First-principles data

C15 TaV2 (Fd-3m), Na at the Ta position (Na_Ta), 1 out of 8 by N12 (remark: doubtful) → density of states within about 0.4 eV of the Fermi level 1.241 states/eV per atom